formula & symmetry & case & method & remark & workfunction [eV] & experiment \\
\hline
MoP$_{4}$ & C2/c & (001)-oriented surface, 5.4 Å film & DFT (PBEsol) & - & 5.05 & - \\
SrGa4 & I4/mmm & (100) surface, 8.8 Å film & rSCAN & - & 3.95 & - \\
Cu & Fm-3m & (001) surface, 3.6 Å film & r2SCAN+rVV10 & - & 4.73 & work function 4.6 eV (single crystal, (001) face) \\
W$_{6}$C$_{5}$ & C2/m & (110)-oriented surface, 4.4 Å film & DFT-LDA & - & 4.59 & - \\
ordered Hf$_{0.5}$Ti$_{1.5}$N & Amm2 & (010)-oriented surface, 7.0 Å film & DFT (PBE) & - & 3.35 & - \\
FeNiAs$_{4}$ & R$\bar{3}$m & (11$\bar{2}$0)-oriented surface, 8.2 Å film & DFT (PBEsol) & doubtful & 4.78 & - \\
LaSbTe & P4/nmm & (001)-oriented surface, 9.4 Å film & DFT-LDA & doubtful & 5.53 & - \\
Ba$_{2}$TiNbS$_{6}$ & P$\bar{3}$m1 & (10$\bar{1}$0)-oriented surface, 17.3 Å film & DFT-LDA & - & 3.93 & - \\